Simulation summary

| crystal | case | functional | remark | surface-dipole contribution to the work function change on coating (vacuum-level step, no band bending) [eV] |
|---|---|---|---|---|
| bare tetragonal SrTiO3(001), SrO-ended | ordered monolayer of the amine C6H7N (R-NH2 → RNH2*, R = phenyl), coverage 4.95 molecules nm⁻², 3 per surface cell | BEEF-vdW on rev-vdW-DF2 geometries | this kind of calculation missed its lab check; such changes were mostly too negative; protons moved, so the layer isn't quite the equation's product | 1.67 |